At the LMBJ level, OsCs2O2F4 (space group C2/m, monoclinic) (remark: doubtful) shows a mean electron effective mass of 8.49 electron masses.

According to DFT (PBEsol), Ba3GeS2O3 (space group R3m, rhombohedral) has a mean electron effective mass of 0.42 electron masses.

At the r2SCAN meta-GGA level, YGaF6 (space group Fm-3m) shows a mean electron effective mass of 0.61 electron masses.

According to r2SCAN meta-GGA, BiAlSr2O6 (space group I4/m, tetragonal) has a mean electron effective mass of 0.38 electron masses.

According to MGGAC, BeZn3S4 (space group P-43m) has a mean electron effective mass of 0.63 electron masses.

According to PBEsol+U, HgZnS2 (space group Cm) has a mean electron effective mass of 0.09 electron masses.

According to DFT (PBEsol), NaSrZnBi (space group F-43m) (remark: doubtful: the gap is so narrow that the bands may be inverted) has a mean electron effective mass of 0.20 electron masses.

According to vdW-DF3-opt2, Be4Mg2S3Se3 (space group P3m1, trigonal) has a mean electron effective mass of 0.63 electron masses.